Computed values

Calculations on MoO2Br2 on H/Mo(110) at an H precoverage of 5.3 atoms/nm² (supercell area of 1.12 nm²) with rev-vdW-DF2 (remark: it may split as it lands) yield a shortest bond from adsorbate Mo to surface Mo of 2.44 Å, a shortest bond from adsorbate Br to surface Mo of 2.75 Å, a shortest bond from adsorbate O to surface Mo of 2.05 Å, a longest Mo-Br bond length within the adsorbate of 2.79 Å and a longest Mo-O bond length within the adsorbate of 2.14 Å.
With rev-vdW-DF2, we obtain for MoF5 adsorbed on Mo/N-terminated β-Mo2N(001) a shortest bond from adsorbate Mo to surface Mo of 2.80 Å, a shortest bond from adsorbate F to surface Mo of 2.08 Å and a longest Mo-F bond length within the adsorbate of 2.05 Å.